When Sc6Al2N (No. 225) (compare: mixture) is calculated with PBEsol against the same mixture relaxed again, the ΔE vs. competing-phase mixture (PBEsol) is 33 meV/atom.

When Pnma YCuS2(100) on P-4m2 InGaP2(001) [zincblende (100)] is calculated with r2SCAN+rVV10 with HSE06 band edges, the VBO (YCuS2 − InGaP2) is -0.907 eV and the CBO (YCuS2 − InGaP2) is -0.0362 eV.

We ran DFT (PBEsol) on Hf2V3Si (P63/mmc) and found that its modulus of elasticity in shear is 48 GPa and its E is 131 GPa.

We ran r2SCAN+rVV10 with HSE06 band edges on P6/mmm LaGa2(10-12)/Fm-3m LiH(100) (remark: this method failed a lab check: a barrier's change between two metals on one substrate) and found that its Schottky barrier Φn is 0.913 eV and its Schottky barrier Φp is 3.05 eV.

We ran r2SCAN meta-GGA on Zn8TeSe2S5 (No. 82) and found that its theoretical minimum direct band gap is 2.17 eV.

When Ia-3 Lu2O3(110) grown on F-43m CdS(110) is calculated with r2SCAN+rVV10, the work of separation W_sep is 0.793 J/m^2, the shortest nearest-neighbour distance across the interface is 2.22 angstrom and the interfacial dipole energy is -1.59 eV.

When Fm-3m LaS(100) grown on I4/mmm NbPd3(001) is calculated with r2SCAN+rVV10, the work of separation W_sep is 2.03 J/m^2, the shortest nearest-neighbour distance across the interface is 2.60 angstrom and the ΔΦ (LaS relative to NbPd3) is -2.38 eV.

When an InAs/Al0.625Ga0.375As0.5625Sb0.4375 heterostructure, strained to InP (001) is calculated with HSE06 with spin–orbit coupling, the CBO (Al0.625Ga0.375As0.5625Sb0.4375 − InAs) is 1.17 eV, the VBO (InAs − Al0.625Ga0.375As0.5625Sb0.4375) is 0.0530 eV, the theoretical band gap Eg of InAs is 0.319 eV and the theoretical band gap Eg of Al0.625Ga0.375As0.5625Sb0.4375 is 1.54 eV.

When an In0.4375Ga0.5625As0.625P0.375/In0.4375Al0.375Ga0.1875P heterostructure, strained to GaAs0.875P0.125 (001) is calculated with HSE06 with spin–orbit coupling, the CBO (In0.4375Al0.375Ga0.1875P − In0.4375Ga0.5625As0.625P0.375) is 0.293 eV, the VBO (In0.4375Ga0.5625As0.625P0.375 − In0.4375Al0.375Ga0.1875P) is 0.662 eV, the theoretical band gap Eg of In0.4375Ga0.5625As0.625P0.375 is 1.22 eV and the theoretical band gap Eg of In0.4375Al0.375Ga0.1875P is 2.17 eV.

We ran r2SCAN+rVV10 on F-43m GaP(100) grown on Fm-3m MgSe(100) and found that its work of separation W_sep is 0.957 J/m^2, its shortest nearest-neighbour distance across the interface is 2.66 angstrom and its interfacial dipole energy is 0.690 eV.

When Ni9AlGe2 (No. 123) is calculated with r2SCAN meta-GGA (remark: the magnetic order is undecided), the net magnetic moment μ is 0.12 Bohr magnetons per atom.

When Fm-3m CaF2(110) on I41/a BaWO4(001) is calculated with r2SCAN+rVV10 with HSE06 band edges, the VBO (CaF2 − BaWO4) is -1.78 eV and the CBO (CaF2 − BaWO4) is 1.50 eV.